DFT results

1. Th3Ni4Si4 (Immm, #71): r²SCAN dNN(Ni–Si) 2.30 Å, dNN(Th–Ni) 3.02 Å
2. CaHgSn (P6_3mc, #186): r²SCAN bulk modulus K 50 GPa
3. YPd2Al (P6_3/mmc, #194): r²SCAN mean Y Bader volume 15.1 Å³, mean Pd Bader volume 24.8 Å³, mean Al Bader volume 10.3 Å³
4. Ti3FeNi2 (P4/mmm, #123): r²SCAN σ_abs/V for a small spherical nanoparticle in water at λ = 400–700 nm 11 μm²/μm³, σ_abs/V for a small spherical nanoparticle in water at λ = 700–1350 nm 7.0 μm²/μm³
5. Sr4Pt2Zn3 (C2/m, #12): r²SCAN mean Sr Bader volume 25.4 Å³, mean Pt Bader volume 31.5 Å³, mean Zn Bader volume 26.9 Å³
6. Cu6AgSn (P-6m2, #187): r²SCAN optical reflectivity R at 450 nm 60 %, optical reflectivity R at 550 nm 66 %, optical reflectivity R at 633 nm 80 %, optical reflectivity R at 650 nm 81 %
7. MgPoO3 (Pnma, #62): r2SCAN shifted to the HSE06 gap long-wavelength refractive index 2.28, optical dielectric constant 5.21, real part of the complex refractive index at 589 nm 2.37, birefringence Δn at long wavelengths 0.086, Δn(589 nm) 0.098, Vd 21
8. Ti2CO (I4_1/amd, #141): r²SCAN mean Ti Bader volume 8.2 Å³, mean C Bader volume 12.6 Å³, mean O Bader volume 10.9 Å³
9. K2SiO3 (Cmce): r²SCAN ΔE_hull 0.0 meV atom⁻¹, cohesive energy 5.02 eV atom⁻¹, density 2.72 g/cc; vs measured: K2SiO3 (phase not stated): density = 2.27 g/cm³
10. Na5TlSn3 (P2_1/c, #14): r²SCAN valence-band separation Ev1 − Ev2 0.00 eV
11. Ni14GaAs (P4/mmm, #123): r²SCAN mean Ni Bader volume 10.6 Å³, mean Ga Bader volume 11.0 Å³, mean As Bader volume 13.9 Å³
12. ZrNbCu (P4/nmm, #129): r²SCAN plasma energy 5.09 eV, RMS Fermi velocity 4.58 ×10⁵ m/s, resistivity–mean free path product (ρλ) 9.17 ×10⁻¹⁶ Ω m², minimum plasma energy ħω_p 3.52 eV, highest plasma frequency ωp in any direction 5.71 eV, ρλ along the most favorable axis 7.28 ×10⁻¹⁶ Ω m²